At the r²SCAN+rVV10 with HSE06 band edges level, ZnSiN$_{2}$ (100) on AlN (10$\bar{1}$0) shows a valence offset (film less substrate) of 0.494 eV and a conduction offset (film less substrate) of -0.271 eV.
At the r²SCAN+rVV10 level, WN (10$\bar{1}$0) on top of Li$_{3}$Sb (100) (remark: this method failed a lab check: work of separation) shows a work of separation of 0.881 J/m².
According to r²SCAN+rVV10, Sr$_{5}$Cd$_{3}$Sb$_{3}$F$_{7}$ (space group P4/nmm) has a net moment of 0.00 μB/atom.
According to r²SCAN+rVV10, TiN (100) on top of TiSi$_{2}$ (010) (Cmcm), fit 2 has a work of separation of 1.87 J/m², a shortest distance across of 1.99 Å and a contact potential of -1.03 eV.
According to r²SCAN+rVV10 with HSE06 band edges, P-3m1 ZrS2(0001) on R-3m Bi2Se3(0001) has a valence offset (film less substrate) of -0.776 eV and a conduction offset (film less substrate) of 0.674 eV.
At the HSE06 + spin-orbit coupling level, In0.75Ga0.25As/In0.1875Al0.8125As0.5625Sb0.4375 on In0.75Ga0.25As(001) shows an electron barrier from the first layer into the second of 1.09 eV, a hole barrier from the first layer into the second of 0.0146 eV, a calculated first layer's gap of 0.423 eV and a calculated second layer's gap of 1.53 eV.
According to r²SCAN+rVV10 with HSE06 band edges, KI (110) on SrCuAs (10$\bar{1}$2), fit 2 has a valence offset (film less substrate) of -3.73 eV and a conduction offset (film less substrate) of 0.456 eV.
According to r²SCAN+rVV10 with HSE06 band edges, BeO (10$\bar{1}$0) on Sr$_{4}$As$_{2}$O (110) has a valence offset (film less substrate) of -4.59 eV and a conduction offset (film less substrate) of 3.26 eV.
At the r²SCAN+rVV10 level, V$_{2}$AlC (0001) on top of t-ZrO$_{2}$ (001) (remark: this method failed a lab check: work of separation) shows a work of separation of 2.77 J/m².
According to r²SCAN+rVV10 with HSE06 band edges, MgO (100) on BaBiO$_{3}$ (111) has a valence offset (film less substrate) of -1.25 eV and a conduction offset (film less substrate) of 4.86 eV.
At the r²SCAN+rVV10 with HSE06 band edges level, BaO (100) on CsO (011), fit 2 shows a valence offset (film less substrate) of -1.27 eV and a conduction offset (film less substrate) of -1.27 eV.
According to DFT-LDA, TmNi2OsBe2 (space group Cmmm) (species: Mg, start: crystal) (remark: the crystal is unstable) has an energy given off on taking up solid Mg of 0.32 eV per Mg atom.